Computed values

According to r2SCAN+rVV10, polar orthorhombic Hf₀.₅Zr₀.₅O₂ whose cation sites are 6.25% Y and 3.12% Ce, with 1.56% of the O sites vacant to compensate (unstressed, disorder represented by a single Zr₁₅Hf₁₄Y₂CeO₆₃ quasirandom cell) (remark: not checked against measurements) has a Hill average of the bulk modulus, K_H of 212 GPa and a Hill-averaged shear modulus of 103 GPa. According to DFT (LDA), HfO₂:Gd (Pca2₁, 6.25% cation-site substitution, 1.56% of O sites vacant for charge balance) (unstressed, disorder represented by a single Hf₃₀Gd₂O₆₃ quasirandom cell) (remark: not checked against measurements) has a Hill average of the bulk modulus, K_H of 227 GPa and a Hill-averaged shear modulus of 109 GPa.